DFT results

1. C8H4ClN2OTl [P2_1/c]: r2SCAN + spin-orbit coupling SOC-induced valence-band spin splitting 0.00 meV, valence-band linear Rashba/Dresselhaus spin-splitting coefficient 0.00 eV Å, spin-orbit-induced spin splitting in the conduction band 0.00 meV, SOC-induced spin-splitting parameter α (conduction band) 0.00 eV Å
2. LaAg(SO4)2 [P-1]: r2SCAN + spin-orbit coupling SOC-induced valence-band spin splitting 0.00 meV, valence-band linear Rashba/Dresselhaus spin-splitting coefficient 0.00 eV Å, spin-orbit-induced spin splitting in the conduction band 0.00 meV, SOC-induced spin-splitting parameter α (conduction band) 0.00 eV Å
3. BaSrGe [Pnma]: r2SCAN + spin-orbit coupling SOC-induced valence-band spin splitting 0.00 meV, valence-band linear Rashba/Dresselhaus spin-splitting coefficient 0.00 eV Å, spin-orbit-induced spin splitting in the conduction band 0.00 meV, SOC-induced spin-splitting parameter α (conduction band) 0.00 eV Å
4. Se2O5 [P2_1/c]: r2SCAN + spin-orbit coupling SOC-induced valence-band spin splitting 0.00 meV, valence-band linear Rashba/Dresselhaus spin-splitting coefficient 0.00 eV Å, spin-orbit-induced spin splitting in the conduction band 0.00 meV, SOC-induced spin-splitting parameter α (conduction band) 0.00 eV Å
5. Ra2InNbO6 [Fm-3m]: r2SCAN + spin-orbit coupling SOC-induced valence-band spin splitting 0.00 meV, valence-band linear Rashba/Dresselhaus spin-splitting coefficient 0.00 eV Å, spin-orbit-induced spin splitting in the conduction band 0.00 meV, SOC-induced spin-splitting parameter α (conduction band) 0.00 eV Å
6. Li2Sn(OH)6·2H2O [P2_1/c]: r2SCAN + spin-orbit coupling SOC-induced valence-band spin splitting 0.00 meV, valence-band linear Rashba/Dresselhaus spin-splitting coefficient 0.00 eV Å, spin-orbit-induced spin splitting in the conduction band 0.00 meV, SOC-induced spin-splitting parameter α (conduction band) 0.00 eV Å
7. CsKTe [P4/nmm]: r2SCAN + spin-orbit coupling SOC-induced valence-band spin splitting 0.00 meV, valence-band linear Rashba/Dresselhaus spin-splitting coefficient 0.00 eV Å, spin-orbit-induced spin splitting in the conduction band 0.00 meV, SOC-induced spin-splitting parameter α (conduction band) 0.00 eV Å
8. NaZnPSe4 [I-4]: r2SCAN + spin-orbit coupling SOC-induced valence-band spin splitting 58 meV, spin-orbit-induced spin splitting in the conduction band 0.00 meV
9. C8H4F4N2O4 [C2/c]: r2SCAN + spin-orbit coupling SOC-induced valence-band spin splitting 0.00 meV, valence-band linear Rashba/Dresselhaus spin-splitting coefficient 0.00 eV Å, spin-orbit-induced spin splitting in the conduction band 0.00 meV, SOC-induced spin-splitting parameter α (conduction band) 0.00 eV Å
10. Sr5Al2As6 [Pbam]: r2SCAN + spin-orbit coupling SOC-induced valence-band spin splitting 0.00 meV, valence-band linear Rashba/Dresselhaus spin-splitting coefficient 0.00 eV Å, spin-orbit-induced spin splitting in the conduction band 0.00 meV, SOC-induced spin-splitting parameter α (conduction band) 0.00 eV Å
11. SrCd2Br6·8H2O [P2_12_12]: r2SCAN + spin-orbit coupling SOC-induced valence-band spin splitting 0.00 meV, spin-orbit-induced spin splitting in the conduction band 0.00 meV
12. C20H20S4Sn [I-4]: r2SCAN + spin-orbit coupling SOC-induced valence-band spin splitting 2 meV, spin-orbit-induced spin splitting in the conduction band 0.00 meV
13. Si2NCl5 [P2_1/c]: r2SCAN + spin-orbit coupling SOC-induced valence-band spin splitting 0.00 meV, valence-band linear Rashba/Dresselhaus spin-splitting coefficient 0.00 eV Å, spin-orbit-induced spin splitting in the conduction band 0.00 meV, SOC-induced spin-splitting parameter α (conduction band) 0.00 eV Å
14. SrSeO3 [P2_1/m]: r2SCAN + spin-orbit coupling SOC-induced valence-band spin splitting 0.00 meV, valence-band linear Rashba/Dresselhaus spin-splitting coefficient 0.00 eV Å, spin-orbit-induced spin splitting in the conduction band 0.00 meV, SOC-induced spin-splitting parameter α (conduction band) 0.00 eV Å
15. NaNbO3 (phase Q): r2SCAN + spin-orbit coupling SOC-induced valence-band spin splitting 5 meV, valence-band linear Rashba/Dresselhaus spin-splitting coefficient 0.06 eV Å, spin-orbit-induced spin splitting in the conduction band 0.00 meV
16. Na7Ga2P5 [P21/m]: r2SCAN + spin-orbit coupling SOC-induced valence-band spin splitting 0.00 meV, valence-band linear Rashba/Dresselhaus spin-splitting coefficient 0.00 eV Å, spin-orbit-induced spin splitting in the conduction band 0.00 meV, SOC-induced spin-splitting parameter α (conduction band) 0.00 eV Å
17. Ag2HgGeSeS3 [Cm]: r2SCAN + spin-orbit coupling SOC-induced valence-band spin splitting 4 meV, valence-band linear Rashba/Dresselhaus spin-splitting coefficient 0.30 eV Å, spin-orbit-induced spin splitting in the conduction band 3 meV, SOC-induced spin-splitting parameter α (conduction band) 0.34 eV Å
18. CaSnB12 [Fm-3m]: r2SCAN + spin-orbit coupling SOC-induced valence-band spin splitting 0.00 meV, valence-band linear Rashba/Dresselhaus spin-splitting coefficient 0.00 eV Å, spin-orbit-induced spin splitting in the conduction band 0.00 meV, SOC-induced spin-splitting parameter α (conduction band) 0.00 eV Å
19. C7H12Ag3N3O6S [P-1]: r2SCAN + spin-orbit coupling SOC-induced valence-band spin splitting 0.00 meV, valence-band linear Rashba/Dresselhaus spin-splitting coefficient 0.00 eV Å, spin-orbit-induced spin splitting in the conduction band 0.00 meV, SOC-induced spin-splitting parameter α (conduction band) 0.00 eV Å
20. Tl2V8O21 [C2/m]: r2SCAN + spin-orbit coupling SOC-induced valence-band spin splitting 0.00 meV, valence-band linear Rashba/Dresselhaus spin-splitting coefficient 0.00 eV Å, spin-orbit-induced spin splitting in the conduction band 0.00 meV, SOC-induced spin-splitting parameter α (conduction band) 0.00 eV Å
21. In2MoO4(TeO3)2 [P2_1/c]: r2SCAN + spin-orbit coupling SOC-induced valence-band spin splitting 0.00 meV, valence-band linear Rashba/Dresselhaus spin-splitting coefficient 0.00 eV Å, spin-orbit-induced spin splitting in the conduction band 0.00 meV, SOC-induced spin-splitting parameter α (conduction band) 0.00 eV Å
22. Se [C222_1]: r2SCAN + spin-orbit coupling SOC-induced valence-band spin splitting 32 meV, valence-band linear Rashba/Dresselhaus spin-splitting coefficient 0.43 eV Å, spin-orbit-induced spin splitting in the conduction band 68 meV
23. FrTl4Br5 [Immm]: r2SCAN + spin-orbit coupling SOC-induced valence-band spin splitting 0.00 meV, valence-band linear Rashba/Dresselhaus spin-splitting coefficient 0.00 eV Å, spin-orbit-induced spin splitting in the conduction band 0.00 meV, SOC-induced spin-splitting parameter α (conduction band) 0.00 eV Å
24. CaSnS2 [P2_1/c]: r2SCAN + spin-orbit coupling SOC-induced valence-band spin splitting 0.00 meV, valence-band linear Rashba/Dresselhaus spin-splitting coefficient 0.00 eV Å, spin-orbit-induced spin splitting in the conduction band 0.00 meV, SOC-induced spin-splitting parameter α (conduction band) 0.00 eV Å
25. K3Na2AuP2 [P6_3/mmc]: r2SCAN + spin-orbit coupling SOC-induced valence-band spin splitting 0.00 meV, valence-band linear Rashba/Dresselhaus spin-splitting coefficient 0.00 eV Å, spin-orbit-induced spin splitting in the conduction band 0.00 meV, SOC-induced spin-splitting parameter α (conduction band) 0.00 eV Å
26. LaBi3O4Cl4 [Amm2]: r2SCAN + spin-orbit coupling SOC-induced valence-band spin splitting 12 meV, valence-band linear Rashba/Dresselhaus spin-splitting coefficient 0.19 eV Å, spin-orbit-induced spin splitting in the conduction band 56 meV, SOC-induced spin-splitting parameter α (conduction band) 0.84 eV Å
27. InRhO3 perovskite: r2SCAN + spin-orbit coupling SOC-induced valence-band spin splitting 0.00 meV, valence-band linear Rashba/Dresselhaus spin-splitting coefficient 0.00 eV Å, spin-orbit-induced spin splitting in the conduction band 0.00 meV, SOC-induced spin-splitting parameter α (conduction band) 0.00 eV Å
28. YCu3S3 [R-3]: r2SCAN + spin-orbit coupling SOC-induced valence-band spin splitting 0.00 meV, valence-band linear Rashba/Dresselhaus spin-splitting coefficient 0.00 eV Å, spin-orbit-induced spin splitting in the conduction band 0.00 meV, SOC-induced spin-splitting parameter α (conduction band) 0.00 eV Å
29. TlCl [Pm-3m]: r2SCAN + spin-orbit coupling SOC-induced valence-band spin splitting 0.00 meV, valence-band linear Rashba/Dresselhaus spin-splitting coefficient 0.00 eV Å, spin-orbit-induced spin splitting in the conduction band 0.00 meV, SOC-induced spin-splitting parameter α (conduction band) 0.00 eV Å
30. Mg2ScNbN4 [P2/m]: r2SCAN + spin-orbit coupling SOC-induced valence-band spin splitting 0.00 meV, valence-band linear Rashba/Dresselhaus spin-splitting coefficient 0.00 eV Å, spin-orbit-induced spin splitting in the conduction band 0.00 meV, SOC-induced spin-splitting parameter α (conduction band) 0.00 eV Å
31. C13H14ClN3O3 [P-1]: r2SCAN + spin-orbit coupling SOC-induced valence-band spin splitting 0.00 meV, valence-band linear Rashba/Dresselhaus spin-splitting coefficient 0.00 eV Å, spin-orbit-induced spin splitting in the conduction band 0.00 meV, SOC-induced spin-splitting parameter α (conduction band) 0.00 eV Å
32. C18H12BrNO3 [P1]: r2SCAN + spin-orbit coupling SOC-induced valence-band spin splitting 0.00 meV, spin-orbit-induced spin splitting in the conduction band 0.00 meV